Compound  Symmetry  Case  Theory  Remark  Result  lab value
Sr2ZrSnO6  Amm2, no. 38  -  DFT-LDA  doubtful: it includes the strain energy of another functional's geometry  formation energy from the elements -3.2 eV atom⁻¹  -
TaSiC2  Pm, no. 6  -  MACE-MPA-0 (machine-learned potential)  -  cell volume per atom 12 Å3/atom  -
ZrSi2O6  C222, no. 21  at 2 GPa  HSE06@PBE  -  calculated minimum direct energy gap 7.052 eV  -
MgZnO2  R-3m  +2.4% biaxial strain in the (0001) plane  GW (G0W0@PBE)  -  calculated electronic band gap 4.3 eV  Mg0.5Zn0.5O (alloy): band gap 4.5 eV (film)